Simulation summary

tetragonal BeInAlSe4 (beryllium indium aluminum selenide) (space group I-4, No. 82), Al_{Be}^×, relative to the pure elements, supercell of 56 atoms / TM (remark: doubtful: it includes the strain energy of another functional's geometry) / formation energy 0.60 eV
tetragonal intermetallic IrPtSn4(101) surface (space group P4/mmm, No. 123), 11.1 Å thick / HSE / theoretical band gap 0.00 eV
orthorhombic Ba2Mg2AsPO (space group Cmcm, No. 63) / GGA-PBEsol (remark: doubtful: the gap is so narrow that the bands may be inverted) / electron effective mass 0.14 m_e
Sc2Ti2BiSb (space group I4mm), neutral Sb-on-Ti antisite, 30-atom cell / GGA-PBEsol / density of states within about 0.4 eV of the Fermi level 0.977 states/eV per atom
monoclinic Hf3Ge3N8 (space group C2, No. 5), Si_{Ge} (site 1 of 2), 1 of 6 replaced / r²SCAN / theoretical widest gap near the Fermi level 2.255 eV / theoretical gap between filled and empty levels 2.255 eV
Si2S3 (space group R-3) / rev-vdW-DF2 / volume 20.1 Å³/atom
monoclinic In4Al4P3As5 (space group Cm, No. 8) / HSE / theoretical widest gap near the Fermi level 1.660 eV / theoretical gap between filled and empty levels 1.660 eV
Nb8AsP7 (space group Amm2), neutral Nb interstitial, 32-atom cell / HSE / density of states within about 0.4 eV of the Fermi level 0.254 states/eV per atom
NpN (space group Fm-3m), (001) surface, 14.4 Å film / GGA-PBEsol / magnetic moment 1.50 μB/atom
orthorhombic Ni2BiS (nickel bismuth sulfide) (space group Pmma, No. 51), freestanding sheet, thickness 1 layer / MACE-MPA-0 (machine-learned potential) (remark: doubtful: it includes the strain energy of another functional's geometry) / formation energy -0.20 eV/atom
rhombohedral SnGeSeTe (space group R3m, No. 160) / r²SCAN (remark: doubtful) / hole mass (harmonic mean over directions) 0.187 m_e
monoclinic Ca2O2Cl3(010) surface (space group C2/m, No. 12), 8.0 Å thick / r²SCAN (remark: doubtful: the gap is so narrow that the bands may be crossed or inverted) / theoretical band gap 0.03 eV
hexagonal lanthanum tribromide(0001) surface, 11.1 Å thick / LDA / electron affinity 3.46 eV
cubic SrCaSi (strontium calcium silicide) (space group F-43m, No. 216), (110) surface, 12.9 Å thick / HSE12s / electron affinity 2.72 eV
trigonal CsScCdBr6 (cesium scandium cadmium bromide) (space group P312, No. 149), (11-20) surface, 3.5 Å thick / HISS (remark: doubtful: it includes the strain energy of another functional's geometry) / surface energy 0.11 J/m2
cubic SiN2 (space group Pa-3, No. 205), Pt_{Si}, 1 of 8 replaced / evGW@r2SCAN / theoretical widest gap near the Fermi level 5.425 eV / theoretical gap between filled and empty levels 5.425 eV
cubic Ti4N (titanium nitride) (space group Pm-3m, No. 221), F_{N}, 12.5% F-doped / vdW-DF2 / density of states within about 0.4 eV of the Fermi level 1.004 states/eV per atom
Ba6PdN (space group C2/m), Pb substituting for Pd, 16.7% Pb / GGA-PBEsol / density of states within about 0.4 eV of the Fermi level 1.076 states/eV per atom
SiSTe (space group P-1), Al substituting for Si, 1 in 12 / rev-vdW-DF2 / lattice constant a 6.700 Å / lattice constant b 7.200 Å / lattice constant c 7.720 Å / mean distance from the doped site to its 2 nearest neighbours 2.271 Å / change in volume per atom -1.398 %
orthorhombic YSc2RhAl3Si2 (space group Amm2, No. 38), Al_{Y}^×, relative to the pure elements, supercell of 36 atoms / SCAN+rVV10 (remark: doubtful: it includes the strain energy of another functional's geometry) / formation energy 2.41 eV
SrMnPdAs2 (space group I-4m2) / optB86b-vdW / theoretical band gap 0.00 eV
monoclinic YIrO4 (yttrium iridium oxide) (space group P2_1/c, No. 14), (001) surface, 10.8 Å thick / r²SCAN / density of states within about 0.2 eV of the Fermi level 0.572 states/eV per atom
orthorhombic intermetallic Ta6W5Al (space group Immm, No. 71) / GGA-PBEsol / formation energy -0.10 eV/atom
Pd2CuAl (space group I4/mmm), Fe substituting for Pd, 25% Fe / LDA / density of states within about 0.4 eV of the Fermi level 0.582 states/eV per atom / spin polarisation near the Fermi level -53.59 % / net spin moment of the cell 1.957 μB / largest spin moment on one atom 2.000 μB